Calculated properties

- LaGa6Al (P4/mmm), neutral interstitial H atom (H(i)), 32 atoms per supercell, pure elements as reference: DFT-PBEsol formation energy 0.6 eV
- CoMoAs2 (P63/mmc), (10-10) surface, 11.8 Å film: MACE-MPA-0 (machine-learned potential) surface energy 1.3 J/m2
- Sr3CoZnO6 (R-3c): PBEsol+DMFT largest lasting moment of a d shell in the paramagnet 1.021 μB, largest instantaneous moment of a d shell 1.558 μB
- CrGe2 (Pnma), (001) surface, thickness t = 4.1 Å: DFT-PBEsol density of states within about 0.2 eV of the Fermi level 0.613 states/eV per atom, spin polarisation near the Fermi level 29.55 %, largest spin moment on one atom 2.816 μB
- CaF2 (Fm-3m), K at the Ca position (K(Ca)), doped with 12.5% potassium: DFT-r2SCAN lattice constant a 5.511 Å, mean distance from the doped site to its 8 nearest neighbours 2.575 Å, change in volume per atom 4.002 %
- PdZn8 (I4/mmm), Mg substituting for Zn (next to 2 Pd and 10 Zn), 1 in 24: DFT-r2SCAN lattice constant a 8.195 Å, lattice constant c 3.774 Å, mean distance from the doped site to its 12 nearest neighbours 2.744 Å, change in volume per atom 1.362 %
- FeAs, film, in (001) orientation,, around 9 angstroms thick, outermost arsenic swapped out for phosphorus: DFT-HSE06 (remark: doubtful) work function 4.9 eV
- Ag3PS4 (Pmn21), Rh at the P position (Rh(P)), 1 of 4 replaced: OFR2 (remark: doubtful: it includes the strain energy of another functional's geometry) substitution energy 1.4 eV
- TiHf6Zr2 (Amm2): DFT-PBEsol density of states within about 0.4 eV of the Fermi level 0.999 states/eV per atom, energy of mixing from TiZr8 and TiHf8 in the P6/mmm structure -11.86 meV/atom
- MgAl2O4 spinel (Fd-3m), Ti at the Al position (Ti(Al)), 1 of 16 replaced: DFT-PBEsol substitution energy 1.3 eV
- Al2GeS (I-42d): DFT-r2SCAN formation energy -0.5 eV/atom
- LaPd8Ni4 (I4/mmm), neutral N interstitial, 26-atom cell: DFT-PBEsol (remark: doubtful: it relaxed to a cell whose proportions differ from the given one's by over 8%) density of states within about 0.4 eV of the Fermi level 1.237 states/eV per atom, spin polarisation near the Fermi level -24.61 %, net spin moment of the cell 5.156 μB, largest spin moment on one atom 0.649 μB
- InGa3PBi3 (Amm2): DFT-r2SCAN lattice constant a 4.402 Å, lattice constant b 8.786 Å, lattice constant c 12.51 Å, density 6.739 g/cm³, mean distance to the nearest neighbour 2.583 Å, mean distance from P to its 4 nearest neighbours 2.534 Å
- Sc6PtSeS (P-6): SevenNet-0 (machine-learned potential) shear modulus (Hill average) 31.50 GPa, Young's modulus (Hill average) 85.53 GPa, highest zone-centre vibration of the computed cell 266.3 cm⁻¹, energy of mixing from Sc6PtSe2 and Sc6PtS2 in the P-62m structure 1.040 meV/atom, Poisson's ratio (Hill average) 0.358, longitudinal speed of sound in a polycrystal 5.101 km/s
- alpha-Mg2C3, (001) surface, thickness t = 7.4 Å: AM05 (remark: doubtful: it includes the strain energy of another functional's geometry) surface energy 1.1 J/m2
- ReGa3 (P42/mnm), (100) surface, thickness t = 6.5 Å: DFT-r2SCAN work function 4.3 eV